| Formula | Space group | System | Theory | Remark | Result |
|---|---|---|---|---|---|
| Ba2Zn2Sn | C2/c | - | r²SCAN | - | atomic volume 30.7 Å³ per atom |
| Cs2Ba2PAs | P4mm | - | LAK | - | atomic volume 45.3 Å³ per atom |
| U2RhMg8 | P4/mmm | - | GGA-PBEsol | - | net magnetic moment μ 0.63 Bohr magnetons per atom |
| Sc3CuO | P4/mbm | - | DFT-LDA | - | incompressibility 124 GPa |
| Fe5Pb2Ge | I4/mmm | - | SevenNet-0 (machine-learned potential) | - | incompressibility 116 GPa |
| Ti2Si2O7 | C2/m | +0.75% uniaxial strain along [010] | DFT-LDA | - | average DOS within approximately ±0.4 eV of the Fermi level 0.577 states/eV per atom; spin polarization near EF 42.12 %; largest local spin magnetic moment μ_spin 0.604 μB |
| PbTiS3 | Pm-3m | - | GGA-PBEsol | - | average DOS within approximately ±0.2 eV of the Fermi level 0.324 states/eV per atom |
| BaSrCa2Zn4Si4 | C2/m | - | WC | doubtful | average DOS within approximately ±0.4 eV of the Fermi level 0.283 states/eV per atom |
| C18H12Br4 | P-1 | - | HSE06+D3 | - | unit-cell parameter a 7.323 Å; unit-cell parameter b 7.527 Å; cell parameter along the c axis 8.977 Å; crystallographic density Dx 2.037 g/cm^3; mean NN distance 1.232 Å; shortest H nearest-neighbour distance 1.080 Å |
| MgHg3S4 | R3m | - | TASK | - | CBM effective mass 0.12 m_0 |
| HfZrNb2O8 | Cm | - | GGA-PBEsol | - | average DOS within approximately ±0.4 eV of the Fermi level 0.141 states/eV per atom |
| Ba2MgP2 | Cmc21 | - | r²SCAN | - | atomic volume 30.6 Å³ per atom |
| Mg3Y2CuAu | P1 | - | SevenNet-l3i5 (machine-learned potential) | - | formation energy -0.33 eV atom⁻¹ |
| YbH4P2 | I41/amd | - | GGA-PBEsol | - | CBM effective mass 0.45 m_0 |
| Ru2Sn3Pb | Fmm2 | - | PET-OMat-S (machine-learned potential) | - | atomic volume 20.6 Å³ per atom |
| Sr2GeF8 | C2/m | - | GW (G₀W₀@PBEsol) | - | calculated electronic band gap 9.47 eV |
| Hf6ZrTiN2 | P4/mmm | P4/mmm site ordering, fraction of unlike pairs = 33% | HSE | - | average DOS within approximately ±0.4 eV of the Fermi level 0.702 states/eV per atom |
| FeCoB2 | Amm2 | under biaxial strain of +3% in the (100) plane | GGA-PBEsol | - | maximum first-shell bond length around cobalt 2.169 Å; relative change in the (100) interplanar spacing -3.070 % |
| TiHf2VO8 | C222 | -2% biaxial strain in the (100) plane | r²SCAN | - | net magnetic moment μ 0.08 Bohr magnetons per atom |
| Pt3S2Te2Se2 | - | ultrathin sheet | GGA-PBEsol | - | ionization potential 5.15 eV |
| NbRuCo | P63/mmc | - | BEEF-vdW | - | incompressibility 238 GPa |
| Ti2Br5Cl | Amm2 | - | r2SCAN+D3(BJ) | - | Voigt–Reuss–Hill shear modulus 10.17 GPa; Young's modulus E in the Hill approximation 25.12 GPa; Hill-averaged Poisson ratio 0.235 |
| AgAuAl | Amm2 | - | DFT-LDA | doubtful: it includes the strain energy of another functional's geometry | formation energy -0.26 eV atom⁻¹ |
| LuFeGe2 | Cmcm | - | MACE-MPA-0 (machine-learned potential) | - | atomic volume 18.0 Å³ per atom |